When C on O's site next to a vacancy of O in α-quartz SiO2 in P3221 is calculated with HSE06 hybrid DFT (remark: the host may rearrange around C_O–v_O(+4); C_O–v_O(+4) may not be converged), the binding energy (positive if they attract) (C_O(+2) + v_O(+2) → C_O–v_O(+4)) is -2.19 eV.
We ran r2SCAN meta-GGA on Mg replacing Hf complexed with Ca replacing Hf in m-HfO2 (remark: Ca_Hf–Mg_Hf(-4) may not be converged) and found that its binding energy (positive if they attract) (Ca_Hf(-2) + Mg_Hf(-2) → Ca_Hf–Mg_Hf(-4)) is -0.65 eV.
When F replacing O complexed with Ca replacing Zr in monoclinic ZrO2 is calculated with HSE06 hybrid DFT (remark: the host may rearrange around Ca_Zr–F_O(+1); the host may rearrange around Ca_Zr(0)), the binding energy (positive if they attract) (Ca_Zr(0) + F_O(+1) → Ca_Zr–F_O(+1)) is 0.59 eV.